DFT results

| Formula | Symmetry | Method | Calculated band gap [eV] |
|---|---|---|---|
| Cu2HgSiSe2Te2 | Ama2 | PBEsol+D3 | 0.00 |
| C3H5N3O4 | Cc | mBEEF | 4.02 |